DFT results

We ran r2SCAN on Y2PdPt9 in #123 and found that its mean atoms-in-molecules (AIM) basin volume for Y is 12.0 Å^3, its mean atoms-in-molecules (AIM) basin volume for Pd is 14.0 Å^3 and its mean atoms-in-molecules (AIM) basin volume for Pt is 17.8 Å^3.

We ran r²SCAN+rVV10 shifted to the HSE06 gap on Na2CuHgCl6 in #1 and found that its n (λ = 589 nm, E at 56° to b) is 1.83, its principal refractive index at 589 nm (42° from a) is 1.94 and its refractive index (589 nm, 27° from c) is 1.97.